DFT results

[HSE06] W on Se's site beside a vacancy of Se across the layer in free-standing monolayer 2H-WSe2 (remark: not checked against measurements): formation energy when neutral (from bcc W and solid Se) = 8.68 eV, E_form of the neutral defect, W-rich = 6.73 eV, E_form of the neutral defect, Se-rich = 10.62 eV
[PBEsol ΔSCF on r2SCAN+rVV10 geometries] SiO2(101) (α-cristobalite, 4.9 F nm⁻²), Cl atom (bonded to Al; one of 3 alike) of intact adsorbed AlCl3, coverage = 0.61/nm2 (remark: its lab check passed, but had no case like this): Cl 2p3/2 core-electron binding energy (CEBE) from the adsorbate-free substrate's vacuum level on a scale anchored to one measured line = 205.12 eV
[r2SCAN with HSE06 band edges] cubic yttrium(III) oxide in No. 206, B interstitial (remark: a lower state may be missing; the host's gap may be too narrow): (+/0) defect level above the top of the valence band = 4.51 eV, (+/0) defect level below the bottom of the conduction band = 1.14 eV, (0/-) defect level above the top of the valence band = 4.92 eV, (0/-) defect level below the bottom of the conduction band = 0.73 eV
[ωB97M-V//ωB97X-D3(BJ)] gas-phase dissociative electron attachment e⁻ + MoCp2Br2 → MoCp2Br + Br⁻ (remark: not checked against measurements): 0 K thermochemical threshold energy = -0.96 eV
[LAK + Boltzmann transport with a constant mean free path] GeLaPt in No. 109, r²SCAN geometry (remark: the same calculation in r2SCAN missed its lab check): 295 K ordinary Hall coeff. (low field, B along a, − for electrons, + for holes) = 3.29 ×10⁻¹⁰ m³/C, initial slope dρ_H/dB of the ordinary Hall resistivity at 295 K for B ∥ c (negative if electron-like) = 0.123 ×10⁻¹⁰ m³/C, orientation-averaged normal Hall coefficient at 295 K (low field, negative for n-type conduction) = 2.23 ×10⁻¹⁰ m³/C
[transition-state theory on ωB97M-V//r2SCAN+rVV10] (001)-oriented tetragonal SrTiO3 with a clean TiO2-terminated surface, etch step *OH + *OH → *O + H2O(g) (H2O forming from OH and a neighbouring OH; once the site has reacted with 2 HF), 1.21 nm² surface cell (remark: not checked against measurements; the initial surface may have a lower form; the products lie above the transition state): log10[k(25 °C)/s⁻¹] for crossing the barrier = -3.2, log10[k(250 °C)/s⁻¹] for crossing the barrier = 3.7, log10[k(600 °C)/s⁻¹] for crossing the barrier = 7.3
[vdW-DF2] EtCOOH adsorbed on bare RuAl(110), not dissociated, surface concentration 1.00E14 cm-2 (remark: the same calculation in r2SCAN+rVV10 missed its lab check): adsorption energy (negative if bound) = -0.34 eV
[r2SCAN+rVV10] polar orthorhombic Hf0.5Zr0.5O2 (space group Pca2_1) with 3.12% of the cations replaced by Ge and 3.12% by Ti, unstressed, disorder represented by a single Hf15Zr15GeTiO64 quasirandom cell: average effective coordination number of Ti = 5.8, average bond distance of Ti to its bonded neighbors = 2.004 Å, average effective coordination number of O = 3.3, average bond distance of O to its bonded neighbors = 2.118 Å
[DLPNO-CCSD(T)/CBS//B3LYP-D4 plus ωB97M-V/SMD solvation with no outer waters and a literature proton hydration energy] CH4S(aq) ⇌ H⁺(aq) + CH3S⁻(aq), ligand, in any protonation state: methanethiolate (remark: the same calculation in ωB97M-V/SMD missed its lab check; the method's mean absolute error on like measurements is 3.2 log units): pK_a at 25 °C = 21.3
[ωB97X-D3(BJ)] the gas-phase protolysis Ir(MeCp)(cod) + HCOOH → Ir(HCOO)(cod) + MeCpH, MeCpH: 1-methylcyclopentadiene, cod: 1,5-cyclooctadiene: reacting Ir-C bond length in reactant 1 = 2.20 Å, Ir–C Mayer bond order in the first reactant (reacting bond) = 1.95, Ir Hirshfeld charge (first reactant) = 0.19 e, d(H–O) of the reacting bond in the second reactant = 0.97 Å, Mayer bond order of the second reactant's reacting hydrogen–oxygen bond = 0.95
[r2SCAN+rVV10] Mo5 adsorbed on single-layer 1T-SnS2, most stable horizontal arrangement (remark: the flat form isn't level): shortest Mo-Mo internuclear distance in the cluster = 2.25 Å, closest contact with a surface S atom = 2.30 Å, sum of the Bader charges of the cluster atoms = 2.94 e, net Hirshfeld spin moment of the cluster = 0.0 μB, adhesion energy from a single-point free-cluster reference at the supported geometry (positive if bound) = 9.46 eV
[rev-vdW-DF2] subsurface interstitial H under the Si-terminated MnP-type RhSi(011) surface, axes b < a < c, 1.3 H atoms/nm², most stable site up to 2.15 Å deep: Δz of H from the topmost clean-surface atoms (positive outward) = -2.45 Å, H–Rh NN distance = 1.81 Å, H–Si NN distance = 2.24 Å, atoms-in-molecules (AIM) charge of hydrogen = -0.07 e
[r2SCAN+rVV10] Mo(C6H6)2/(2×1)-O/W(110) with half a monolayer of threefold-site O, not dissociated, surface concentration 0.88E14 cm-2: shortest nonbonded H···W distance between adsorbate H and surface W = 2.76 Å
[PBEsol] polar orthorhombic (Pca21) Hf0.5Zr0.5O2 with Ca on 3.12% of the cation sites and compensating vacancies on 1.56% of the O sites, single-domain (111) epitaxial film at -2% in-plane biaxial strain, single Zr16Hf15CaO63 SQS, 1 ∥ long axis, 3 ∥ polarization defined relative to the fluorite phase (remark: not checked against measurements): stiffness matrix element C44 = 83 GPa, stiffness matrix element C55 = 85 GPa, stiffness matrix element C66 = 120 GPa
[r2SCAN+rVV10] amorphous SiC:H with a hydrogen content of 42 at.% (simulation cell Si40C44H60), one N2 molecule, diffusion bottleneck in one simulation cell, ring of 9 Si + 9 C, center 1.45 Å from the nearest unperturbed host atom, closest contact d(N–H) = 1.95 Å (remark: not checked against measurements; the glass is a bond-switching model): permeation barrier (highest point on the lowest-barrier path through the glass, relative to the free gas) = 2.06 eV, diffusion activation energy E_D (maximum along the most favourable pathway through the glass, measured from the most stable site) = 2.03 eV, ZPE-corrected minus uncorrected permeation barrier = 0.06 eV
[rev-vdW-DF2] atomic Cl adsorbed on Si-terminated C49-TiSi2(021) (axes a < c < b): d_min(Cl–Si), adsorbate Cl to surface Si = 2.18 Å, d_min(Cl–Ti), adsorbate Cl to surface Ti = 2.57 Å